First-principles data

When As substituting for S in MgCd2SSe2 (Imm2) (under -1.2% of biaxial strain in the (001) plane (on the ordered crystal's own axes), 1 in 5) is calculated with hybrid DFT (HSE06) (remark: doubtful: the step to a band edge, which was taken from another method's bands, may not hold here), the calculated energy gap between occupied and unoccupied states is 0.594 eV.
We ran DFT (PBEsol) on a neutral As antisite on the P site (AsP) in ordered AlP₀.₅As₀.₅ (#160) (52-atom supercell under +1.2% (0001) biaxial strain ({111} of the parent cubic lattice)) (remark: doubtful) and found that its calculated energy gap between occupied and unoccupied states is 1.305 eV.
We ran hybrid DFT (HSE06) on Sb substituting for Mg in MgZn2Te3 (P3m1) (1 in 4) and found that its calculated energy gap between occupied and unoccupied states is 0.101 eV and its largest single-site spin moment (m_max) is 0.311 Bohr magnetons.
We ran DFT (PBEsol) on a neutral vacancy on the Ge sublattice (VGe) (site 1 of 9) in ordered Ge₀.₇₅Si₀.₂₅ (#8) (36-site supercell) and found that its calculated energy gap between occupied and unoccupied states is 0.000 eV.
We ran r²SCANh on a neutral Ta vacancy (site 3 of 3) in Ta3VO10 (Amm2) (28-atom cell) and found that its calculated energy gap between occupied and unoccupied states is 0.000 eV.
We ran PBE0 on a neutral Ge antisite on the Si site (GeSi) in ordered Sn₀.₁₂₅Ge₀.₇₅Si₀.₁₂₅ (#156) (32-site supercell) and found that its calculated energy gap between occupied and unoccupied states is 0.058 eV.
We ran DFT (PBEsol) on neutral H at an interstitial site (Hᵢ) in RuAl₂ (#139) (27-site supercell) and found that its calculated energy gap between occupied and unoccupied states is 0.000 eV.
We ran r²SCAN+rVV10 on WMoS₂Te₂ (#187) and found that its calculated energy gap between occupied and unoccupied states is 0.000 eV.
When Sc substituting for Ta in a sheet of TaS2 (under +4% of biaxial strain in its plane, 1 in 12) is calculated with hybrid DFT (HSE06), the calculated energy gap between occupied and unoccupied states is 0.000 eV.
When a neutral Sn-on-Ge antisite (site 3 of 7) in SnGe7 (Pmm2) (32-atom cell) is calculated with hybrid DFT (HSE06), the calculated energy gap between occupied and unoccupied states is 0.113 eV.
We ran hybrid DFT (HSE06) on Pt substituting for Au (PtAu) in rubidium auride (#221) (Pt doping level: 25%) (remark: doubtful: the moment doesn't fit the electron count, so bands are partly filled on this k-mesh) and found that its calculated energy gap between occupied and unoccupied states is 0.000 eV, its total spin moment m_s of the cell is 0.556 Bohr magnetons and its largest single-site spin moment (m_max) is 0.338 Bohr magnetons.
We ran DFT (PBEsol) on R8 silicon and found that its calculated energy gap between occupied and unoccupied states is 0.000 eV.
We ran mBJ on S substituting for N (SN) (next to 3 Sn and 1 Zn) in zinc tin nitride (#160) (1 out of 14) and found that its calculated energy gap between occupied and unoccupied states is 0.000 eV.
We ran DFT (LDA) on Mg substituting for In (MgIn) (next to 1 In and 3 S) in In₂Ga₂STe₃ (#156) (Mg doping level: 25%) and found that its calculated energy gap between occupied and unoccupied states is 0.000 eV.
When Bi substituting for Ge (next to 2 Ge and 2 Si) in Si4Ge3Sn (Pm) (16.7% Bi) is calculated with DFT (PBE), the calculated energy gap between occupied and unoccupied states is 0.000 eV.
We ran DFT (r2SCAN) on In substituting for Bi in a sheet of BiSbTe3 (1 in 4) and found that its calculated energy gap between occupied and unoccupied states is 0.700 eV.
We ran DFT (PBEsol) on a neutral Bi-on-Sr antisite in a sheet of SrBiTe2F (20-atom cell) (remark: doubtful: the moment doesn't fit the electron count, so bands are partly filled on this k-mesh) and found that its calculated energy gap between occupied and unoccupied states is 0.000 eV.
When Br substituting for S (BrS) (site 3 of 3) in Hf₂SnS₆ (#164) (1 out of 24) is calculated with PBE+D3(BJ), the calculated energy gap between occupied and unoccupied states is 0.000 eV.
When a neutral As antisite on the Al site (AsAl) (site 2 of 4) in Al₄BAs₅ (#160) (40-site supercell) is calculated with DFT (PBE), the calculated energy gap between occupied and unoccupied states is 0.000 eV.
We ran PBE+D3(BJ) on a neutral Ga antisite on the Te site (GaTe) in ordered GaTe₀.₅Se₀.₅ (#186) (32-site supercell) (remark: doubtful: the moment doesn't fit the electron count, so bands are partly filled on this k-mesh) and found that its calculated energy gap between occupied and unoccupied states is 0.000 eV.
When In substituting for Sn (InSn) (next to 1 Si and 3 Sn) in ordered Sn₀.₅Ge₀.₂₅Si₀.₂₅ (#156) (In doping level: 25%) is calculated with r²SCAN+D3(BJ), the calculated energy gap between occupied and unoccupied states is 0.000 eV.
We ran PBE+D3(BJ) on ordered InP₀.₅As₀.₅ (#115) and found that its calculated energy gap between occupied and unoccupied states is 0.131 eV.
When Si substituting for As in BAs (P63/mmc) (1 in 24) is calculated with rev-vdW-DF2, the calculated energy gap between occupied and unoccupied states is 0.000 eV.
When Si substituting for Sc (SiSc) (next to 1 Sb, 1 Sc and 7 Te) in Sc₂Sb₂SeTe₅ (#8) (1 out of 6) is calculated with DFT (PBEsol), the calculated energy gap between occupied and unoccupied states is 0.000 eV.